Calculated properties

MnCd2S3(010) surface (space group Imm2, #44), 12.1 Å thin film by DFT-PBEsol => surface energy per unit area 0.43 J/m²
α-Bi2Mg3(11-20) surface, 7.0 Å thin film by DFT-PBE => surface energy per unit area 0.52 J/m²
CoRu3(001) surface (space group C2/m, #12), 13.7 Å thin film by MACE-MPA-0 (machine-learned potential) => surface energy per unit area 2.61 J/m²
Sc4InN5 (space group C2/m), (100) surface, 18.4 Å film by PET-MAD-S 1.6+D3(BJ) (machine-learned potential) => surface energy per unit area 3.89 J/m²
Ti3Se4(0001) surface (space group P6_3/m, #176), 8.9 Å thin film by DFT-PBE => surface energy per unit area 0.76 J/m²
Zn2Cu5(001) surface (space group C2/m, #12), 17.5 Å thin film by DFT (LDA) (remark: doubtful: it includes the strain energy of another functional's geometry) => surface energy per unit area 2.39 J/m²
ZrO2 (space group Pca21), (100) surface, 5.3 Å film by DFT-PBEsol (remark: doubtful: the cells may differ in a second way, such as a distortion that only some of them made, so their differences needn't come from the stated change) => surface energy per unit area 1.28 J/m²; vs measured: ZrO2 (monoclinic, P21/c): mean surface energy = 1.9 J/m² (surface enthalpy, derived from calorimetric data)
Cr3S4-type Co3Se4(001) surface, 10.6 Å thin film by PET-OMat-S (machine-learned potential) => surface energy per unit area 1.03 J/m²
In2Au(110) surface (space group Fm-3m, #225), 11.8 Å thin film by DFT-PBE => surface energy per unit area 0.52 J/m²
MgLa3(111) surface (space group Pm-3m, #221), 8.7 Å thin film by DFT-PBE (remark: doubtful: it includes the strain energy of another functional's geometry) => surface energy per unit area 0.73 J/m²
LiInO(110) surface (space group P4/mmm, #123), 10.4 Å thin film by DFT (LDA) => surface energy per unit area 0.62 J/m²
InSb-I(110) surface, 11.5 Å thin film by DFT-PBEsol => surface energy per unit area 0.45 J/m²
wurtzite AlN (space group P63mc), (11-20) surface, 9.4 Å film by DFT-PBE => surface energy per unit area 2.22 J/m²
Cs2S3(100) surface (space group Cmc2_1, #36), 11.7 Å thin film by vdW-DF-C09 (remark: doubtful: it includes the strain energy of another functional's geometry) => surface energy per unit area 0.35 J/m²
CrNbGe(10-10) surface (space group P-62m, #189), 11.6 Å thin film by PET-OMat-S (machine-learned potential) => surface energy per unit area 2.29 J/m²
Ca2N (space group R-3m), (11-20) surface, 8.9 Å film by MACE-MPA-0 (machine-learned potential) => surface energy per unit area 0.82 J/m²